First-principles data

| Compound | System | Method | Remark | Equilibrium trap charge state with EF at Ev of a-In3GaZn2O8 [e] | Defect charge state with the Fermi level at the conduction band edge of amorphous In3GaZn2O8 [e] |
|---|---|---|---|---|---|
| interstitial O atom in the vicinity of the a-HfO2/a-In3GaZn2O8 interface | 0.4 Å into the amorphous In3GaZn2O8 from interface 1, bonded to 1 Hf + 1 O + 2 Zn at charge 0, bonded to 2 In + 2 Zn at charge -2 | HISS | one site in one model; shallow levels aren't counted | 0.00 | -2 |
| vacant O site with 2 N occupying 2 adjacent O sites, near the amorphous Al2O3/amorphous In3GaZn2O8 interface | 0.4 angstroms inside the In3GaZn2O8 (amorphous) from interface 1 | TASK | one site in one model; shallow levels aren't counted; includes a wider rearrangement of the stack | 4 | 0.00 |